Simulation summary

Compound & Space group & Case & Functional & Remark & Result \\
\hline
L10 CuAu & P4/mmm & copper-site cobalt, 1 in every 16 substituted & GGA-PBEsol & doubtful & spin polarization near E$_F$ -27.38 % \\
rhombohedral Ni$_2$CoFe$_2$ (10$\bar{1}$1) surface & R$\bar{3}$m & 8.5 Å thick layer & LDA (VWN) & - & spin polarization near E$_F$ -60.25 %; largest atomic spin magnetic moment 2.792 μ_B \\
orthorhombic Cd$_9$YCe$_2$ & Immm & - & GGA-PBEsol & - & spin polarization near E$_F$ 55.57 %; largest atomic spin magnetic moment 0.707 μ_B; CeCd$_3$–YCd$_3$ mixing energy (Fm$\bar{3}$m endmembers as reference) 5.586 meV per atom \\
rhombohedral CuCo$_3$Nb$_2$ & R$\bar{3}$m & neutral cobalt-on-niobium antisite defect, 24 atoms/cell & HSE & - & spin polarization near E$_F$ 13.00 %; largest atomic spin magnetic moment 2.078 μ_B \\
tetragonal Cu$_2$NiPt & I4/mmm & neutral copper monovacancy, 32 atoms/cell & HSE & - & spin polarization near E$_F$ -12.78 %; largest atomic spin magnetic moment 0.980 μ_B \\
rhombohedral CrTi$_3$Cu$_2$S$_8$ & R$\bar{3}$m & - & HSE & not the ground state; doubtful & spin polarization near E$_F$ -74.14 % \\
tetragonal Ni$_3$Pt$_2$ (101) surface & I4/mmm & 5.3 Å thick layer & HSE & - & spin polarization near E$_F$ -1.22 %; largest atomic spin magnetic moment 1.261 μ_B \\
ZrNiInSe3 & Cmcm & Co substituting for Ni, 1 in 6 & r²SCAN & doubtful & spin polarization near E$_F$ 3.27 %; total spin moment m$_s$ of the cell 3.085 μ_B; largest atomic spin magnetic moment 2.123 μ_B \\
hexagonal PbHgEu (10$\bar{1}$0) surface & P6$_3$mc & 12.9 Å thick layer & HSE & - & spin polarization near E$_F$ 41.29 %; largest atomic spin magnetic moment 7.051 μ_B \\
Au$_3$Mn & - & (100) film, ca. 8 Å thick & HSE & - & spin polarization near E$_F$ -32.44 %; largest atomic spin magnetic moment 4.637 μ_B \\
cubic AlCoIrMn (110) surface & F$\bar{4}$3m & 4.1 Å thick layer & GGA-PBEsol & doubtful & spin polarization near E$_F$ 18.75 % \\
cubic VKCs$_2$Cl$_6$ & Fm$\bar{3}$m & vanadium-site hafnium, 1 in every 4 substituted & vdW-DF-C09 & - & spin polarization near E$_F$ 99.99 %; total spin moment m$_s$ of the cell 7 μ_B; largest atomic spin magnetic moment 2.231 μ_B \\